Simulation summary

a-SiO2 terminated by OH at an areal density of 4.1 nm⁻², band of the bend of OH bonded to Si (mixed with the motion of the slab's own bonds; the 3rd highest in wavenumber of 3 such; one mode per cell) at the reacting site before the step O-H* + SiMe3(NEt2) → O-SiMe2(NEt2)* + CH4, slab model with a cell area of 1.5 nm² by PBEsol (remark: such values missed their lab check in r2SCAN+rVV10; one small patch, and a learned potential made the glass; less sure, as it couples to atoms that were held) -> harmonic vibrational wavenumber ν̃ 814 1/cm